Simulation summary

When transgranular (lattice) diffusion of Hf in fcc Cu is calculated with RPBE (remark: the same calculation in r2SCAN missed its lab check), the Em of the substitutional Hf–Cu vacancy pair is 0.58 eV.